First-principles data

crystal & space group & system & measured & functional & remark & result \\
\hline
CoPt₃Si₈ (cobalt platinum silicide) & Pm3̄m & - & - & LDA & - & electronic DOS in a window of about ±0.4 eV centered on the Fermi energy 0.191 states/eV per atom; mixing energy relative to CoSi₂ and PtSi₂ in the Fm3̄m structure -9.450 meV per atom \\
Ta2Ru & P-3m1 & - & - & PET-MAD-S 1.6 (machine-learned potential) & - & E_f -0.28 eV atom⁻¹ \\
LuAl & Pm-3m & +0.8% uniaxial strain along [001] & - & r²SCAN+SOC & - & calculated band gap 0.00 eV \\
intermetallic Rh₂Al₃ & P3̄m1 & - & - & HSE06 & - & cell volume per atom 15.2 Å³ per atom \\
intermetallic RuZn₆ & Fm3̄m & - & - & HSE06 & doubtful: it includes the strain energy of another functional's geometry & E_f -0.16 eV atom⁻¹ \\
SrMg2BiSb & Cmcm & - & - & WC & doubtful: it includes the strain energy of another functional's geometry & mixing energy relative to SrMg₂Bi₂ and SrMg₂Sb₂ in the I4/mmm structure 1.314 meV per atom \\
Mo2SSe2Te & R3m & +2.4% biaxial strain in the (0001) plane & - & MACE-MPA-0+D3(BJ) (machine-learned potential) & - & cell volume per atom 20.8 Å³ per atom \\
Li₂LaLuTe₄ (lithium lanthanum lutetium telluride) & P2/m & - & - & PET-MAD-S 1.6 (machine-learned potential) & - & Hill shear modulus 18.07 GPa; aggregate Young's modulus Y (VRH) 45.96 GPa; polycrystalline Poisson's ratio ν (Hill average) 0.272; polycrystalline longitudinal sound velocity 3.119 km s⁻¹; transverse acoustic velocity vT in polycrystalline form 1.747 km s⁻¹; Debye temperature derived from elastic moduli 187.6 K \\
Li3PS4 & P-43m & - & - & B1WC & - & calculated minimum direct band gap 4.444 eV \\
NaKCs₄At₆ & C2/m & - & - & LDA & - & conduction-band effective mass 0.25 m₀ \\
Cd₂MgBeTe₃Se & Cm & - & - & HSE06 & doubtful: it includes the strain energy of another functional's geometry & mixing energy relative to BeMgCd₂Te₄ and BeMgCd₂Se₄ in the P4̄2m structure 13.43 meV per atom \\
Ca₆AlPbO₂ (calcium aluminum lead oxide) & Fm3̄m & - & - & LAK & - & electronic DOS in a window of about ±0.4 eV centered on the Fermi energy 0.456 states/eV per atom \\
TaGa2Al & I-4m2 & - & - & WC & - & electronic DOS in a window of about ±0.2 eV centered on the Fermi energy 0.159 states/eV per atom; Fermi-surface average of vF 3.840 10⁵ m/s \\
ScNi & Pm-3m & - & - & PET-OMAD-S (machine-learned potential) & - & Hill shear modulus 46.70 GPa; aggregate Young's modulus Y (VRH) 122.8 GPa; C11 160.4 GPa; C12 85.93 GPa; C44 54.32 GPa; polycrystalline Poisson's ratio ν (Hill average) 0.315 \\
sphalerite (ZnS) & - & -3% uniaxial strain along [001] & unstrained ZnS (cubic, F-43m): electron mobility 165 cm²/(V s) (300 K); unstrained ZnS (β, zincblende, F-43m): hole mobility 10 cm²/(V s) & PBEsol on HSE06 bands+SOC & - & isotropically averaged electron mobility μe at 300 K 451.7 cm² V⁻¹ s⁻¹; μn (∥ stress, 300 K) 450.0 cm² V⁻¹ s⁻¹; mean electron mobility transverse to the applied stress at 300 K 452.5 cm² V⁻¹ s⁻¹; orientation-averaged mobility of holes at 300 K 65.41 cm² V⁻¹ s⁻¹; μh along the stress axis at 300 K 83.66 cm² V⁻¹ s⁻¹; average hole mobility perpendicular to the stress at 300 K 56.29 cm² V⁻¹ s⁻¹ \\
intermetallic CoPt₂ & Immm & - & - & PET-OMat-S (machine-learned potential) & without LO-TO splitting & highest optical phonon frequency at Γ 185 cm^-1 \\